First-principles data

Formula	Space group	System	Method	Result	experimental value
TlMo2O2Cl7	#2	-	DFT (PBEsol)	a-axis length 6.956 Å; length of lattice vector b 9.228 Å; c-axis lattice parameter 9.952 Å	-
rock-salt BaO	Fm-3m	Rb substituting for Ba, 1 in 27	r2SCAN meta-GGA	a-axis length 5.541 Å; doped-site bond distance d_avg, averaged over the 6 nearest neighbours 2.945 Å; volume change per atom -0.151 %	-
RuFeSi	#63	Co_{Fe}, with 12.5% cobalt	DFT (PBEsol)	a-axis length 3.793 Å; length of lattice vector b 8.150 Å; c-axis lattice parameter 4.648 Å; doped-site bond distance d_avg, averaged over the 12 nearest neighbours 2.555 Å; volume change per atom -0.188 %	-
Fe2Co3	#139	-	DFT (PBEsol)	a-axis length 2.792 Å; c-axis lattice parameter 13.97 Å	-
Cu2ZnGeTe4	I-4	-	r2SCAN meta-GGA	a-axis length 6.030 Å; c-axis lattice parameter 11.97 Å	-
C15 ScNi2	-	Zr_{Sc}, substituted fraction x = 1/8	r2SCAN meta-GGA	a-axis length 6.860 Å; doped-site bond distance d_avg, averaged over the 16 nearest neighbours 2.876 Å; volume change per atom 0.258 %	-
L21 TaCo2Al	-	-	DFT (PBEsol)	a-axis length 5.888 Å; calculated density 10.60 g/cm3; average nearest-neighbour interatomic distance 2.550 Å; average nearest-neighbor distance around Ta (CN = 8) 2.550 Å	a = 5.93 Å (298 K)
BaWO4	#15	-	r2SCAN meta-GGA	a-axis length 7.994 Å; length of lattice vector b 12.66 Å; c-axis lattice parameter 5.653 Å	-
Mg3Zn8Al	#160	Ca_{Mg} (next to 1 Al, 3 Mg and 12 Zn), with 8.33% calcium	r2SCAN meta-GGA	a-axis length 5.163 Å; c-axis lattice parameter 25.03 Å; doped-site bond distance d_avg, averaged over the 16 nearest neighbours 3.112 Å; volume change per atom 1.384 %	-
Ba3SiO5	#140	Mn_{Si}, substituted fraction x = 1/4	r2SCAN meta-GGA	a-axis length 7.279 Å; c-axis lattice parameter 11.44 Å; doped-site bond distance d_avg, averaged over the 4 nearest neighbours 1.763 Å; volume change per atom 0.926 %	-
MnGa	#166	Si_{Ga} (site 1 of 3), substituted fraction x = 1/13	r2SCAN meta-GGA	a-axis length 12.59 Å; c-axis lattice parameter 7.905 Å; doped-site bond distance d_avg, averaged over the 12 nearest neighbours 2.573 Å; volume change per atom -2.255 %	-
FeIr5	#8	-	r2SCAN meta-GGA	a-axis length 9.877 Å; length of lattice vector b 2.720 Å; c-axis lattice parameter 6.447 Å; calculated density 20.14 g/cm3; average nearest-neighbour interatomic distance 2.665 Å; β (conventional cell) 104.5 °	-
BaSO4	#62	Sr_{Ba}, substituted fraction x = 1/8	r2SCAN meta-GGA	a-axis length 8.827 Å; length of lattice vector b 5.450 Å; c-axis lattice parameter 7.138 Å; doped-site bond distance d_avg, averaged over the 10 nearest neighbours 2.779 Å; volume change per atom -1.468 %	-
Ge4STe3	Cm	-	r2SCAN meta-GGA	a-axis length 23.97 Å; length of lattice vector b 8.113 Å; c-axis lattice parameter 4.407 Å	-
MgLa2VO6	#148	-	HSE06 hybrid DFT	a-axis length 5.559 Å; c-axis lattice parameter 13.24 Å; calculated density 6.313 g/cm3; average nearest-neighbour interatomic distance 2.029 Å; minimum nearest-neighbour distance 1.920 Å	-
ordered GeSe0.25Te0.75	#26	Sb_{Ge} (next to 1 Se), with 6.25% antimony	r2SCAN meta-GGA	a-axis length 8.228 Å; length of lattice vector b 4.372 Å; c-axis lattice parameter 12.08 Å; mean separation between the doped site and its nearest neighbour (NN) 2.671 Å; volume change per atom 0.099 %	-
AgSn2Sb3	#9	-	r2SCAN meta-GGA	a-axis length 7.930 Å; length of lattice vector b 13.79 Å; c-axis lattice parameter 7.939 Å	-
FePt3	#123	Na_{Fe}, substituted fraction x = 1/8	r2SCAN meta-GGA	a-axis length 3.906 Å; c-axis lattice parameter 3.861 Å; doped-site bond distance d_avg, averaged over the 12 nearest neighbours 2.793 Å; volume change per atom 0.527 %	-
WMoSTe3	Pm	Br substituting for Te (site 3 of 6), 1 in 12	r2SCAN+D3(BJ)	a-axis length 6.244 Å; length of lattice vector b 3.382 Å; c-axis lattice parameter 13.68 Å; doped-site bond distance d_avg, averaged over the 3 nearest neighbours 2.573 Å; volume change per atom -0.816 %	-
HfFe5B2	Immm	Mn substituting for Fe (9-fold site), 1 in 15	r2SCAN meta-GGA	a-axis length 3.191 Å; length of lattice vector b 6.570 Å; c-axis lattice parameter 8.435 Å; doped-site bond distance d_avg, averaged over the 9 nearest neighbours 2.366 Å; volume change per atom 0.094 %	-
Ruddlesden-Popper Ba2SnO4	#139	Sr_{Ba}, substituted fraction x = 1/10	r2SCAN meta-GGA	a-axis length 4.148 Å; c-axis lattice parameter 13.25 Å; doped-site bond distance d_avg, averaged over the 9 nearest neighbours 2.800 Å; volume change per atom -0.972 %	-
thoreaulite (Ta2SnO6)	-	Nb_{Sn}, substituted fraction x = 1/4	HSE06 hybrid DFT	a-axis length 17.40 Å; length of lattice vector b 4.848 Å; c-axis lattice parameter 5.569 Å; doped-site bond distance d_avg, averaged over the 4 nearest neighbours 2.128 Å; volume change per atom 0.340 %	-
Ba6IrO2	#12	La_{Ba} (next to 3 O), substituted fraction x = 1/18	r2SCAN meta-GGA	a-axis length 14.82 Å; length of lattice vector b 4.415 Å; c-axis lattice parameter 12.29 Å; doped-site bond distance d_avg, averaged over the 3 nearest neighbours 2.252 Å; volume change per atom -1.966 %	-
Co2Pt3Ni	#123	-	DFT (PBEsol)	a-axis length 2.663 Å; c-axis lattice parameter 21.84 Å	-
tetragonal VIr	-	Ga_{Ir}, with 12.5% gallium	r2SCAN meta-GGA	a-axis length 2.707 Å; c-axis lattice parameter 3.719 Å; doped-site bond distance d_avg, averaged over the 12 nearest neighbours 2.692 Å; volume change per atom -0.159 %	-
In6As5Sb	#2	Se_{As} (site 2 of 3), substituted fraction x = 1/10	r2SCAN meta-GGA	a-axis length 4.044 Å; length of lattice vector b 7.072 Å; c-axis lattice parameter 10.82 Å; doped-site bond distance d_avg, averaged over the 6 nearest neighbours 2.915 Å; volume change per atom 0.554 %	-
ordered Sn0.125Si0.875	#25	Al_{Si} (site 4 of 7), substituted fraction x = 1/28	r2SCAN meta-GGA	a-axis length 3.916 Å; length of lattice vector b 13.08 Å; c-axis lattice parameter 6.820 Å; doped-site bond distance d_avg, averaged over the 4 nearest neighbours 2.440 Å; volume change per atom 0.622 %	-
TiNbSn4	#140	-	r2SCAN meta-GGA	a-axis length 6.946 Å; c-axis lattice parameter 11.27 Å	-
LiTl2TiCl6	#148	In_{Tl}, substituted fraction x = 1/8	r2SCAN meta-GGA	a-axis length 7.039 Å; c-axis lattice parameter 17.07 Å; doped-site bond distance d_avg, averaged over the 12 nearest neighbours 3.503 Å; volume change per atom 0.209 %	-
In4Ga4P7As	Cm	-	r2SCAN meta-GGA	a-axis length 13.42 Å; length of lattice vector b 4.036 Å; c-axis lattice parameter 13.97 Å	-
Cu2HgI4	#111	Ga_{Hg}, substituted fraction x = 1/4	r2SCAN meta-GGA	a-axis length 6.095 Å; c-axis lattice parameter 6.329 Å; doped-site bond distance d_avg, averaged over the 4 nearest neighbours 2.822 Å; volume change per atom -0.096 %	-
B2 TiCo	-	Ag_{Ti}, with 6.25% silver	r2SCAN meta-GGA	a-axis length 2.987 Å; doped-site bond distance d_avg, averaged over the 8 nearest neighbours 2.693 Å; volume change per atom -0.213 %	-